Calculated properties

Compound, Method, Y-S distance to the leaving ligand in the reactant [Å], Total Wiberg-Mayer bond order to the leaving ligand, Relaxed force constant of the bond that breaks [N/m], Bader charge on the leaving ligand in the reactant [e], Electronic dissociation energy to unrelaxed fragments [kJ/mol]
gas-phase reaction YCp2(SMe) → YCp2 + SMe, PBE0-D3(BJ), 2.574, 0.95, 139, -0.69, 387